Computed values

According to DFT (r2SCAN), BiCuMo2O8 (P1) has a n(Bi 6s) per atom summed over filled states of 1.8, a barycentre of the filled part of the Bi 6s band referenced to the valence band edge E_v of -9.55 eV, a n(Bi 6p) per atom summed over filled states of 1.1, a barycentre of the filled part of the Bi 6p band referenced to the valence band edge E_v of -5.85 eV, a n(Cu 3d) per atom summed over filled states of 9.6 and a barycentre of the filled part of the Cu 3d band referenced to the valence band edge E_v of -0.91 eV.
According to DFT (r2SCAN), Y4ZnC2S (P-6m2) has a n(Y 4d) per atom summed over filled states of 1.9, a n(Zn 3d) per atom summed over filled states of 10, an E_F-referenced center of mass of the occupied Zn 3d partial DOS of -7.18 eV, a n(C 2p) per atom summed over filled states of 3.4, an E_F-referenced center of mass of the occupied C 2p partial DOS of -1.58 eV and a n(S 3p) per atom summed over filled states of 4.8.
At the r2SCAN+rVV10 level, C2H4F2O6Pb2S2 (C2/c) shows a n(F 2p) per atom summed over filled states of 5.6 and a barycentre of the filled part of the F 2p band referenced to the valence band edge E_v of -3.00 eV.
According to DFT (r2SCAN), Bi2MnPtO8 (Cmmm) has a n(Bi 6s) per atom summed over filled states of 1.3, an E_F-referenced center of mass of the occupied Bi 6s partial DOS of -9.39 eV, a n(Bi 6p) per atom summed over filled states of 1.1, an E_F-referenced center of mass of the occupied Bi 6p partial DOS of -5.46 eV, a n(Mn 3d) per atom summed over filled states of 4.9 and an E_F-referenced center of mass of the occupied Mn 3d partial DOS of -3.74 eV.
At the DFT (r2SCAN) level, SrMg11Pd (C2/m) shows a n(Pd 4d) per atom summed over filled states of 9.7 and an E_F-referenced center of mass of the occupied Pd 4d partial DOS of -3.04 eV.
At the r2SCAN+rVV10 level, ordered Cs0.5K0.5SH (Pm) shows a n(S 3p) per atom summed over filled states of 5.0 and a barycentre of the filled part of the S 3p band referenced to the valence band edge E_v of -1.22 eV.
At the DFT (r2SCAN) level, ordered SrPd2Sn1.5Si0.5 (P-4m2) shows a n(Si 3p) per atom summed over filled states of 3.0 and an E_F-referenced center of mass of the occupied Si 3p partial DOS of -2.82 eV.
According to DFT (r2SCAN), LiBi3O4I2 (Amm2) has a n(Bi 6s) per atom summed over filled states of 1.8, a barycentre of the filled part of the Bi 6s band referenced to the valence band edge E_v of -9.03 eV, a n(Bi 6p) per atom summed over filled states of 1.5, a barycentre of the filled part of the Bi 6p band referenced to the valence band edge E_v of -3.89 eV, a n(O 2p) per atom summed over filled states of 5.0 and a barycentre of the filled part of the O 2p band referenced to the valence band edge E_v of -3.11 eV.